First-principles data

Formula; Symmetry; Method; Result
sodium silver plutonium sulfide (Na4AgPu3S8); R-3m, No. 166; r²SCAN; silver site moment -0.05 Bohr magnetons
Ca-La-Y compound CaLaY4; C2/m, No. 12; r²SCAN; "average atomic basin volume of calcium from Bader analysis 19.5 Å³; average atomic basin volume of lanthanum from Bader analysis 42.7 Å³; average atomic basin volume of yttrium from Bader analysis 36.2 Å³"
gadolinium nickel arsenide (GdNi4As2); P42/mnm, No. 136; r²SCAN; "5d-projected local density of states at the Fermi level per eV per gadolinium atom 0.50; 4f-projected local density of states at the Fermi level per eV per gadolinium atom 0.038; 3d-projected local density of states at the Fermi level per eV per nickel atom 0.89; 4s-projected local density of states at the Fermi level per eV per arsenic atom 0.022; 4p-projected local density of states at the Fermi level per eV per arsenic atom 0.37"
Fe-Ni-Rh-Ir compound FeNiRhIr; Pmm2, No. 25; r²SCAN; "principal EFG component Vzz at the Fe site -1.69 ×10²¹ V/m²; electric field gradient asymmetry η at the iron nucleus 0.44; principal EFG component Vzz at the Ni site -1.50 ×10²¹ V/m²; electric field gradient asymmetry η at the nickel nucleus 0.62; Ni quadrupolar coupling magnitude 5.89 MHz; highest nuclear quadrupole resonance frequency of nickel 3.13 MHz"